cadmium monoantimonide (space group #61), (010) facet, 8.3-Å-thick slab
functional: HSE06
EA: 3.63 eV

AlCo₃Fe₂ (space group #164)
functional: MS2
total magnetic moment per atom: 1.67 Bohr magnetons per atom